| formula | case | method | result |
|---|---|---|---|
| product complex of the gas-phase ligand exchange Ti(CH3CH(CH3)O)4 + Al(CH3)3 → Ti(CH3CH(CH3)O)3(CH3) + Al(CH3CH(CH3)O)(CH3)2 | multiplicity: singlet | ωB97X-D3(BJ) | interatomic distance R(Ti-O) for the bond cleaved during the reaction 2.04 Å; Ti-O MBO (bond broken on reaction) 0.42; interatomic distance R(Al-C) for the bond cleaved during the reaction 4.01 Å; Al-C MBO (bond broken on reaction) 0.00; distance between the Ti and C atoms that become bonded in the reaction 2.08 Å; MBO of the Ti–C bond that forms in the reaction 1.17 |
| the second intermediate in the aqueous cleavage of the Ti-O bond of Ti(OH)3-OSi(OH)3 (a cluster model of a silicate of Ti) by F⁻ | 3 further explicit waters, etchant at 1 mol/L, a path on which the metal first binds the new group; at this point: with the bond whole and a new group other than water on the metal | B3LYP-D4/C-PCM | Ti–O distance to the leaving group 2.563 Å; angle between the newly formed bond and the leaving-group bond 78 degrees |